Compound, Symmetry, System, Theory, Remark, Result
AlB₃N₄, Imm2, -, PBE+D3(BJ), -, volume 10.3 Å³ per atom
Ti₂CuAl, P4/mmm, +1.8% shear strain between [001] and [110], PBEsol, -, density of states within about 0.2 eV of the Fermi level 0.985 states/eV per atom; energy relative to the unstrained cell 1.567 meV/atom; shear stress 1.857 GPa
InGaO₃, R32, +0.5% biaxial strain in the (0001) plane, PBEsol, -, mean electron mass 0.17 electron masses
GaBP₂, P-6m2, -, LDA, -, bulk modulus 58 GPa
Ca₃Mg₃Gd₂, R-3m, -, PBEsol, doubtful, density of states within about 0.2 eV of the Fermi level 1.571 states/eV per atom; spin polarisation near the Fermi level -28.62 %
Pb₂CdSeTe₂, I4mm, -, PBE, doubtful, density of states within about 0.2 eV of the Fermi level 0.068 states/eV per atom
Ni3Ag3Sn2, Pm, -, PBE, -, density of states within about 0.2 eV of the Fermi level 0.536 states/eV per atom
InAlO₃, R3c, +0.75% uniaxial strain along [1-100], PBEsol, -, volume 10.2 Å³ per atom
CuZr, Cm, -0.5% biaxial strain in the (001) plane, PET-OMAD-S (machine-learned potential), -, volume 16.8 Å³ per atom
Be₂Zn₂S₃Se, P3m1, -, GLLB-SC, -, mean electron mass 0.27 electron masses
HfTiSe₄, Pc, -, PBE, -, computed band gap 0.30 eV
BiVO₄, P4/nbm, +0.8% uniaxial strain along [100], PBEsol, -, "energy relative to the unstrained cell 0.274 meV/atom; uniaxial stress, positive in tension 0.876 GPa"